DFT results

PBEsol gives trigonal Ru5Co (P-3m1, no. 164) a lattice parameter a of 2.672 Å and a unit-cell parameter c of 25.01 Å.

r2SCAN gives a tantalum atom occupying a hafnium lattice site (TaHf) in tetragonal HfNi2ZnAl4 (I4/mmm, no. 139) (1 out of 4) a lattice parameter a of 3.959 Å, a unit-cell parameter c of 14.31 Å, an average of the 12 shortest interatomic distances from the doping site of 2.825 Å and a change in average atomic volume of -1.293 %.

HSE06 predicts that a hydrogen atom occupying an oxygen lattice site (HO) in tetragonal zirconium germanate (I4_1/amd, no. 141) (1 out of 24) has a lattice parameter a of 6.689 Å, a unit-cell parameter c of 6.284 Å, a mean shortest interatomic distance from the doping site of 1.814 Å and a change in average atomic volume of 0.062 %.

r2SCAN gives tetragonal ordered In0.8Ga0.2As (I-4, no. 82) a lattice parameter a of 9.513 Å, a unit-cell parameter c of 6.022 Å, a density ρ of 5.507 g/cm³, an average nearest-neighbour interatomic distance of 2.552 Å and a shortest nearest-neighbor distance of 2.470 Å.

r2SCAN gives a tantalum atom occupying a niobium lattice site (TaNb) in monoclinic NbB3 (C2/c, no. 15) (dopant: Ta, 25%) a lattice parameter a of 5.345 Å, a lattice constant b of 3.078 Å, a unit-cell parameter c of 16.80 Å, an average of the 12 shortest interatomic distances from the doping site of 2.436 Å and a change in average atomic volume of -0.257 %.

r2SCAN predicts that orthorhombic CuTiGe (Pnma, no. 62) has a lattice parameter a of 6.265 Å, a lattice constant b of 3.798 Å and a unit-cell parameter c of 7.247 Å.

r2SCAN predicts that a fluorine atom occupying an oxygen lattice site (FO) (site 4 of 8) in monoclinic LaAlTa2O8 (Cm, no. 8) (dopant: F, 6.25%) has a lattice parameter a of 15.04 Å, a lattice constant b of 3.885 Å, a unit-cell parameter c of 5.649 Å, a mean shortest interatomic distance from the doping site of 1.964 Å and a change in average atomic volume of 0.297 %.

PBEsol gives a zinc atom occupying an aluminum lattice site (ZnAl) (next to 4 Co and 4 Ni) in orthorhombic CoNi3Al4 (Pmmm, no. 47) (1 out of 16) a lattice parameter a of 2.816 Å, a lattice constant b of 4.059 Å, a unit-cell parameter c of 8.121 Å, an average of the 8 shortest interatomic distances from the doping site of 2.483 Å and a change in average atomic volume of -0.066 %.

r2SCAN gives Zr substituting for Ti (next to 8 Al, 1 Ta and 3 Ti) in Ti5TaAl6 (Cmmm) (1 in 15) a lattice parameter a of 5.646 Å, a lattice constant b of 8.166 Å, a unit-cell parameter c of 8.488 Å, an average of the 12 shortest interatomic distances from the doping site of 2.889 Å and a change in average atomic volume of 1.147 %.

r2SCAN gives a cobalt atom occupying a rhodium lattice site (CoRh) in tetragonal Ir3Rh2 (I4/mmm, no. 139) (1 out of 10) a lattice parameter a of 2.699 Å, a unit-cell parameter c of 19.12 Å, an average of the 12 shortest interatomic distances from the doping site of 2.691 Å and a change in average atomic volume of -0.566 %.

HSE06 predicts that Ag substituting for Bi in Bi2S3O12 (C2/c) (1 in 4) has a lattice parameter a of 17.78 Å, a lattice constant b of 6.723 Å, a unit-cell parameter c of 8.971 Å, an average of the 9 shortest interatomic distances from the doping site of 2.578 Å and a change in average atomic volume of 0.234 %.

r2SCAN predicts that an iron atom occupying a ruthenium lattice site (FeRu) in cubic TaRuCoZn (F-43m, no. 216) (1 out of 8) has a lattice parameter a of 5.991 Å, an average of the 8 shortest interatomic distances from the doping site of 2.548 Å and a change in average atomic volume of -0.953 %.